Computed values

RPBE//rev-vdW-DF2 predicts that the reaction CCCC* → 2 C2* on Si-terminated Mo3Si(110) has a forward activation barrier from the adsorbed reactant of 1.07 eV.
RPBE//rev-vdW-DF2 gives an adlayer of CH$_{3}$ on the Si-terminated (111) surface of CoSi$_{2}$ (slab area 1.12 × 10⁻¹⁴ cm² per cell) (remark: not checked against measurements; the surface itself rearranges; lies above a mixture of thinner and denser layers in rev-vdW-DF2; the thin slab's top layer has slid) a coverage-averaged adsorption energy at 5.4/nm², per adsorbate, negative when stable of -1.91 eV.
r2SCAN with spin–orbit coupling + Boltzmann transport with a constant mean free path gives hexagonal Ta$_{5}$Ge$_{3}$B in P6$_{3}$/mcm (r²SCAN geometry) (remark: not checked against measurements) a transverse orbital magnetoresistance Δρ/ρ at Bλ = 100 T nm (averaged over three axes) of 3.1 %, a transverse orbital magnetoresistance Δρ/ρ at Bλ = 1000 T nm (averaged over three axes) of 80 %, an orbital magnetoresistance with field parallel to current (average of three axes, B times mean free path = 100 T nm) of 1.3 % and an orbital magnetoresistance with field parallel to current (average of three axes, B times mean free path = 1000 T nm) of 22 %.
PBEsol predicts that Mo Σ7 (321)[$\bar{1}$11] symmetric tilt GB (bcc) containing B (solute coverage of one atom per 0.93 nm²) (remark: only its sign in r2SCAN was checked against measurements) has a Rice-Wang change in work of separation per solute atom, solute at its most stable site on either fracture surface (negative if embrittling) of 0.65 eV.
r2SCAN with half a core hole gives an O atom (of a hydroxyl; neighbours Ga at 1.95 Å (which has 5 O), In at 2.14 Å (6 O); H at 0.982 Å; 0.98 Å from the defect) at interstitial H (charge +1; as a hydroxyl; nearest metals Ga at 2.3 Å, Ga at 2.7 Å, In at 2.8 Å, Zn at 2.9 Å and In at 3.0 Å) in a-InGaZnO$_{4}$ (cooling rate 3 K/ps) (1 eV broadening applied, energy calibrant: measured ZnO peak) (remark: such values missed their lab check; a learned potential made the glass; includes a lasting rearrangement of the glass) an O K-edge absorption onset at a cross section of 0.25 Mb of 533.32 eV, an intensity-weighted mean energy of the O K-edge absorption (528–548 eV) of 540.36 eV, an O K-edge XAS peak position (1st of 3 peaks) of 534.9 eV, a photon energy of O K-edge absorption peak 2 of 3 of 539.1 eV and a photon energy at the 3rd of 3 O K-edge absorption maxima of 540.8 eV.
r2SCAN+rVV10 gives the reaction Ru(EtCp)2 → C14H17Ru* + H* (by C-H scission; Ru(EtCp)2 = bis(ethylcyclopentadienyl)ruthenium) on bare Ru(0001) (1.01 nm² cell) (remark: this method missed its lab check on barriers; a higher saddle may lie on the way; crowded by its periodic images) a transition-state energy relative to the separated reactants of -2.29 eV.
r2SCAN gives Y on Si's site in diamond cubic Si in Fd-3m (charge -1, Y relaxed off the site) (remark: rough, as an atom is too loosely held to be harmonic) an Y–Si bond-stretching force constant k (3 closest Si among the neighbours of Y and of its original site) of 5.8 eV/Å² and a k$_{stretch}$(Y–Si) for the 4th closest Si to Y among those adjacent to it or to its initial site of 4.6 eV/Å².
r2SCAN gives the Σ3 (110) twist grain boundary in fcc Rh (remark: this method missed its lab check) a specific grain boundary energy of 1.226 J/m² and an excess volume divided by interface area, δV of 0.32 Å.
r2SCAN+rVV10 predicts that the reaction SiH4(g) + H* → SiH3* + H2(g) (exchange with a surface group; the molecule's Si atom gives one of its own H atoms to the leaving group, and takes the surface's) at a surface Si atom on H-covered Si(001)-(2×1) whose reaction site has one P atom directly underneath (slab model with a 2.36 nm² lateral cell) (remark: not checked against measurements) has an E$_{a}$ (relative to the adsorbed state) of 2.42 eV, a transition-state energy relative to the separated reactants of 2.23 eV, a ΔE‡_rev (adsorbed products) of 2.40 eV and an overall energy barrier including desorption (largest rise from any state to a later one) of 2.42 eV.
transition-state theory on ωB97M-V//r2SCAN+rVV10 predicts that the reaction Hf(NMe2)4 → HfC8H24N4(H)* (in which the surface's O-H bond parts, with what it took from the surface in brackets; Hf(NMe2)4 = tetrakis(dimethylamido)hafnium) at a full inhibitor layer of methanethiol (bound by MeSH + OH* → CH3S* + H2O; 3.3 per nm²), less one molecule per cell, on OH-terminated amorphous HfO$_{2}$ (6.7 OH nm⁻²) (A = 1.19 nm², P = 10 Pa) (remark: not checked against measurements; one patch of a glass that a learned potential made; the product can fall back, so it assumes a further step that takes 1 s; with estimated vibrations) has a log10(net TOF / s⁻¹) at 150 °C, without competing reactions of 0.5, a log10(net TOF / s⁻¹) at 250 °C, without competing reactions of -3.6 and a log10(net TOF / s⁻¹) at 350 °C, without competing reactions of -6.3.
r2SCAN-D4//ωB97X-D3(BJ) predicts that the SiBr$_{3}$ + H⁻ channel of DEA to gaseous SiHBr$_{3}$ (remark: not checked against measurements) has a thermochemical threshold at 0 K of 2.83 eV.
r2SCAN+rVV10 gives the reaction In-O + H2O → In-OH + H-O of one molecule with one In-O bond in In$_{2}$O$_{3}$ in non-crystalline form (at one representative 2.19 Å In–O bond, attacked In coordinated by 6 O, leaving O by 4 In at 98°, 106° and 108° to that bond) (remark: this method missed its lab check on reaction energies; a learned potential made the glass; other bonds change too; the search is unsure in glasses with a metal; the molecule falls apart with no barrier; the attacked bond doesn't fully break; counted from a lower form of the glass) a Gibbs free energy of reaction at 25 °C with each gas at 1 bar of 1.32 eV, a Gibbs free energy of reaction at 400 °C with each gas at 1 bar of 1.96 eV and a Gibbs free energy of reaction at 900 °C with each gas at 1 bar of 2.79 eV.
PBEsol + non-self-consistent spin-orbit coupling on rescaled r2SCAN geometries predicts that a free-standing 0.45 nm diameter [111] nanowire of RhSi in P213 (10 atoms per repeat, as Rh5Si5, 300 K, current along the wire) (remark: not checked against measurements; partly reconstructed from the ideal cut) has a ballistic electrical conductance for a chemical potential shift of -0.2 eV of 0.213 G₀, a ballistic electrical conductance for a chemical potential shift of -0.1 eV of 1.23 G₀, a ballistic electrical conductance for a chemical potential shift of +0.1 eV of 1.96 G₀ and a ballistic electrical conductance for a chemical potential shift of +0.2 eV of 2.05 G₀.
ωB97M-V//ωB97X-D3(BJ) gives the gas-phase dissociative electron attachment e⁻ + GaH(OtBu) → GaH + OtBu⁻ (remark: not checked against measurements) a thermochemical threshold at 0 K of 0.55 eV.
LAK with a full core hole on r2SCAN geometries gives an O atom (neighbours Ga at 1.88 Å (which has 5 O), Ga at 1.91 Å (5 O), Ga at 1.99 Å (5 O)) in am-Ga$_{2}$O$_{3}$ (undefected host, quenched structure no. 1, broadening width 1 eV, energies corrected to reproduce the experimental peak in ZnO) (remark: such values missed their lab check; a learned potential made the glass) an O K-edge absorption onset at a cross section of 0.25 Mb of 532.50 eV, an intensity-weighted mean energy of the O K-edge absorption (528–548 eV) of 539.20 eV, an O K-edge XAS peak position (1st of 4 peaks) of 534.1 eV, a photon energy of O K-edge absorption peak 2 of 4 of 536.6 eV, a photon energy at the 3rd of 4 O K-edge absorption maxima of 540.1 eV and a X-ray absorption peak energy E$_{p}$ (O K edge, 4th of 4 peaks) of 546.8 eV.
rev-vdW-DF2//r2SCAN+rVV10 predicts that MoOCl$_{4}$ on the (0001) face of low-quartz SiO$_{2}$ bearing 9.7 geminal silanol groups per nm² (adsorbed without dissociation, 0.70/nm²) (remark: the same calculation in r2SCAN+rVV10 missed its lab check) has a ΔE$_{ads}$ (negative means binding) of -0.61 eV.
detailed balance with unit sticking on rev-vdW-DF2 gives CH$_{3}$CH$_{2}$CH$_{3}$ on Si-terminated tetragonal WSi$_{2}$(112) (remark: this method missed its lab check on binding energies) a log10 of the desorption rate constant in s⁻¹ at 200 °C of 12.0, a log10 of the desorption rate constant in s⁻¹ at 300 °C of 12.4 and a log10 of the desorption rate constant in s⁻¹ at 400 °C of 12.7.
r2SCAN on HSE06 geometries gives C on Al's site next to a vacancy of O in alpha-Al2O3 in R-3c (charge 0, spin 1/2, about C1 symmetry) (remark: this charge is never the stable one) a total spin population on the Al atoms of 0.06 electrons, a total spin population on the C atoms of 0.76 electrons and a total spin population on the O atoms of 0.18 electrons.
r2SCAN ΔSCF on r2SCAN+rVV10 geometries gives a Ru atom (in C5H5Ru; bonded to 5 C, and to 3 Ir of the surface) of the adsorbed product of the step RuCp2 → Ru(C5H5)* + C5H5* on bare Ir(111) (coverage 0.98 per nm²) (remark: its lab check passed, but had no case like this; its calibration, in a metal, may not carry over; the product may have lower forms; less sure for a transition metal in a compound) a Ru 3d5/2 core-level binding energy (CLBE, Fermi-level reference, aligned to one measured peak) of 279.72 eV.
r2SCAN predicts that a substitutional Si atom (SiC) in cubic C in Fd$\bar{3}$m has a r$_{min}$(Si–C), charge state q = 0 of 1.71 Å and a Si displacement from the ideal lattice site, charge state 0 of 0.00 Å.
PBE0-D3(BJ)/SMD//B3LYP-D4 predicts that the aqueous Si(OH)$_{3}$-CH$_{2}$CH$_{2}$SiH$_{3}$ + HF$_{2}$⁻ reaction (Si-C bond broken, SiC or SiCO cluster model) (3 further explicit waters, etchant at 1 mol/L, an alternative to the lowest path found, dissociative path) (remark: this method missed its lab check; the vibrations don't confirm a saddle) has a Gibbs free energy barrier at 25 °C (largest rise from the reactants or any preceding minimum) of 176.0 kJ/mol.
HSE06 (relaxed in HSE06) predicts that interstitial oxygen in amorphous indium gallium oxide (In:Ga = 1:5) (at a site where it relaxes in charge state 0 to a peroxide ion, with O–Ga bonds of 1.93 and 2.01 Å on one O and 1.94 and 2.18 Å on the other) (remark: a learned potential made the glass; not checked against measurements, and a related check on crystals missed; one site in one model) has a (0/-) CTL below the CBM of 0.94 eV, a (-/2-) CTL below the CBM of 1.93 eV, a (0/2-) CTL above the VBM of 1.78 eV, a (0/-) CTL above the VBM of 2.28 eV and a (-/2-) CTL above the VBM of 1.28 eV.
r2SCAN+rVV10 gives Nb-doped polar orthorhombic (Pca2_1) Hf$_{0.5}$Zr$_{0.5}$O$_{2}$ with Nb on 12.5% of the cation sites and compensating vacancies on 3.12% of the cation sites (0 GPa, Zr$_{14}$Hf$_{13}$Nb$_{4}$O$_{64}$ quasirandom supercell, single configuration) a ⟨ε^S⟩, static relative permittivity of 25.4, a static k value along the long a-axis at fixed strain of 22.0, an ε$_{22}$^S (static) of 25.8 and a static dielectric constant parallel to the polarization axis c at constant strain of 28.2.
RPBE//rev-vdW-DF2 predicts that the elementary step MoO$_{2}$(NH$_{2}$)Cl$_{2}$* → MoO$_{2}$Cl$_{2}$* + NH$_{2}$* on the Mo/N termination of β-Mo$_{2}$N(001) (remark: this method puts whole depositions too far uphill) has a reaction energy relative to isolated adsorbed species, without coadsorbate interactions of -0.48 eV.